First-principles data

compound & space group & case & theory & remark & result \\
\hline
cubic WSTe & F-43m & - & DFT (r2SCAN) & doubtful: the cell's symmetry or starting geometry may have kept it from a lower structure & lattice constant a 10.29 Å \\
Pt3Pd2Zn4 & P-3m1 & (10-11) surface, 10.1 Å film & BLYP & - & work function 3.99 eV \\
tetragonal BaSrNiBiO₆ & I-4m2 & - & DFT (r2SCAN) & - & volume 13.2 Å³ per atom \\
monoclinic Sc₃Bi₂Se & C2/m & neutral vacancy on the Bi sublattice (site 3 of 3), 36-atom cell & r2SCAN+SOC & - & density of states within about 0.4 eV of the Fermi level 0.508 states/eV per atom \\
monoclinic Ag₄In₅ & C2/m & Zn dopant on an In site (10-fold site), 1 in 15 & DFT (PBEsol) & - & density of states within about 0.4 eV of the Fermi level 0.306 states/eV per atom \\
chalcopyrite AgGaTe₂ & - & Ge dopant on a Ga site, 1 in 8 & DFT (PBEsol) & - & substitution energy 1.21 eV \\
orthorhombic CaAg₂SiSe₄ & I222 & (100) surface plane, 7.0 Å film & HISS & doubtful: the cells may differ in a second way, such as a distortion that only some of them made, so their differences needn't come from the stated change & computed band gap 2.45 eV \\
matlockite-type BaFI & P4/nmm & (100) surface plane, 4.6 Å film & PBEsol+D3 & - & computed smallest direct gap 4.811 eV \\
hexagonal CaAuAs & P-6m2 & (11-20) surface plane, 19.5 Å film & DFT (PBEsol) & - & surface energy 0.89 J/m² \\
rhombohedral ordered BaSi₀.₂₅Ge₁.₇₅ & R3 & - & PET-OMAD-S (machine-learned potential) & - & shear modulus (Hill average) 30.25 GPa; Young's modulus (Hill average) 74.40 GPa; highest zone-centre vibration of the computed cell 308.8 cm⁻¹; energy of mixing from BaSi2 and BaGe2 in the P4332 structure 1.515 meV/atom; Poisson's ratio (Hill average) 0.230; longitudinal speed of sound in a polycrystal 3.925 km/s \\
monoclinic LiAuS₂ & C2/m & (010) surface plane, 12.4 Å film & hybrid DFT (HSE06) & - & mean distance to the nearest neighbour 2.334 Å; shortest distance between two atoms 2.051 Å \\
orthorhombic NbO₂I & Pnma & two-dimensional crystal, 1 layer & DFT (LDA) & - & ionization energy 5.84 eV \\
rhombohedral Sc₄RhPd₂Ga & R-3m & (10-10) surface plane, 4.0 Å film & r2SCAN+SOC & - & work function 3.27 eV \\
L10 NiFe & - & vanadium dopant on a Ni site, 25% V & r2SCAN+rVV10 & doubtful & density of states within about 0.4 eV of the Fermi level 0.712 states/eV per atom; spin polarisation near the Fermi level -60.91 %; net spin moment of the cell 10.23 μB; largest spin moment on one atom 2.749 μB \\
orthorhombic RuB₂ & Pmmn & Si dopant on a Ru site, 1 in 8 & r2SCAN+SOC & - & substitution energy 3.07 eV \\
tetragonal MnSn₄Te₅ & I4 & - & EV93 & not the ground state & computed band gap 0.00 eV \\
rhombohedral TiNbC & R-3m & neutral vacancy on the Nb sublattice, 24-atom cell & DFT (r2SCAN) & - & density of states within about 0.4 eV of the Fermi level 0.608 states/eV per atom \\
G-phase MnAl₁₂ & - & Tl dopant on an Al site, 8.33% Tl & DFT (PBEsol) & - & density of states within about 0.4 eV of the Fermi level 0.324 states/eV per atom \\
LaCoNiGa5 & Imm2 & - & DFT (PBEsol) & - & bulk modulus 101 GPa \\
tetragonal Nb₄Pt₅Sn₅ & I-4 & neutral vacancy on the Pt sublattice (8-fold site), 28-atom cell, from the pure elements & DFT (PBEsol) & - & formation energy 4.01 eV \\
tetragonal Zr₃Au & P4/mmm & Li dopant on an Au site, 1 in 8 & r2SCAN+SOC & - & density of states within about 0.4 eV of the Fermi level 0.822 states/eV per atom \\
tetragonal Ga₅AlP₆ & P-4m2 & neutral Al-on-Ga antisite (site 2 of 3), 48-atom cell & HISS & - & computed widest gap near the Fermi level 2.547 eV; computed gap between filled and empty levels 2.547 eV \\
monoclinic Sc₄Zr & C2/m & Ti dopant on a Sc site, 1 in 24 & PET-OMAD-S (machine-learned potential) & - & substitution energy 0.28 eV \\
Rh4Pd3PtO8 & R-3m & - & MACE-MPA-0 (machine-learned potential) & - & volume 12.6 Å³ per atom \\